With r²SCAN+rVV10, we obtain for La4SbPSe2 [P2/m] a reflectance (450 nm) of 28 %, a reflectance (550 nm) of 28 %, a reflectance (633 nm) of 23 % and a reflectance (650 nm) of 21 %.